Simulation summary

r2SCAN+rVV10 predicts that a neutral N vacancy (next to 3 Ti and 3 Zr) in Zr2TiRuN4 (P21/m) (32-atom cell) has a density of states N(E) averaged over approximately EF ± 0.4 eV of 0.301 states/eV per atom.

DFT (r2SCAN) gives a hexagonal YH3O3(0001) slab (8.7 Å film) a calculated Eg^dir of 4.601 eV.

DFT (r2SCAN) gives a BiTeS(110) slab (C2/m) (4.1 Å film) an electron affinity (EA) of 4.10 eV.

MACE-MPA-0 (machine-learned potential) gives Ti4MoBi (C2/m) a formation enthalpy of -0.10 eV/atom.

WC predicts that a TiNi3Zn2(110) slab (P4/mmm) (7.7 Å film) has a density of states N(E) averaged over approximately EF ± 0.2 eV of 0.679 states/eV per atom.

DFT (r2SCAN) gives a neutral Tl vacancy in Tl2Hg3Se4 (C2/c) (36-atom cell) an average outward movement of the atoms coordinating the defect site of 0.061 Å and a maximum host-atom displacement of 0.219 Å.

PBEsol+SOC predicts that Fe2Co3Ga (C2/m) has a density of states N(E) averaged over approximately EF ± 0.4 eV of 0.898 states/eV per atom, a largest local spin magnetic moment μ_spin of 2.576 Bohr magnetons and a largest magnitude of the atomic orbital moment μL of 0.076 Bohr magnetons.

DFT (PBEsol) gives Au8Sn (I4/mmm) a formation enthalpy of -0.02 eV/atom.

DFT (r2SCAN) gives V_{As}^× (site 1 of 2) in Ga5N2As3 (C2) (30-atom cell) an average outward movement of the atoms coordinating the defect site of -0.186 Å and a maximum host-atom displacement of 0.561 Å.

HSE06+D3 gives a nanosheet of Sb2STe2 (P2/m) (2 layers) a calculated Eg^dir of 0.696 eV.

hybrid DFT (HSE06) gives KCaClBr2 (Cmcm) a calculated Eg^dir of 5.852 eV.

HISS predicts that an YO2(010) slab (C2/m) (3.7 Å film) has a valence band maximum below the vacuum level of 6.21 eV.